DFT results

formula; space group; system; measured; theory; result
cubic ZnSe; -; at p = 2 GPa; ZnSe (F-43m) at ambient pressure: band gap = 2.6 eV (300 K); N12-SX; calculated band gap 2.6 eV
TiTaAl2; P2/m; -; -; PET-MAD-S 1.6 (machine-learned potential); softest optical mode frequency at q = 0 (negative if unstable) 124.4 cm-1